Simulation summary

Calculations on cubic Tl$_3$RbBr$_4$ (No. 229) with r²SCAN+rVV10 yield a binding energy of the lowest exciton with the ions' screening of 0.0213 eV, a radius of the lowest exciton with the ions' screening of 19.5 Å, a phonon energy under which nine tenths of the ions' screening lies of 16 meV, a share by which the ions weaken the lowest exciton's binding of 75 % and a ratio of the direct exciton's binding energy to the energy of the highest polar phonons of 1.37.